First-principles data

Within r²SCAN+D3(BJ), trigonal Zr<sub>3</sub>S<sub>4</sub>Te<sub>2</sub> [P3m1] (under an applied pressure of 1.5 GPa) is found to have a density of states within about 0.2 eV of the Fermi level of 0.217 states/eV per atom.
tetragonal SnAg<sub>2</sub>CaS<sub>4</sub> [I-42m] was studied in DFT (r2SCAN), where its electron effective mass equals 0.26 m_e.
tetragonal CuSrSeF [P4/nmm] was studied in DFT-LDA, where its shear modulus (Hill average) equals 33.22 GPa, its Young's modulus (Hill average) equals 87.26 GPa, its elastic constant C11 equals 149.8 GPa, its elastic constant C12 equals 38.88 GPa and its elastic constant C13 equals 59.61 GPa.
Within GFN1-xTB (tight binding), hexagonal W<sub>3</sub>TaSe<sub>8</sub> [P-6m2] (+0.8% (0001) biaxial strain) is found to have a density of states within about 0.4 eV of the Fermi level of 0.310 states/eV per atom, an energy relative to the unstrained cell of 1.279 meV/atom and a mean in-plane stress, positive in tension of 1.459 GPa.